Simulation summary

At the r2SCAN meta-GGA level, CaCdF4 (R-3m) shows a computed bandgap energy of 4.7 eV.

According to r2SCAN meta-GGA, LiPd<sub>2</sub>Al<sub>4</sub> (#166) has a computed bandgap energy of 0.0 eV.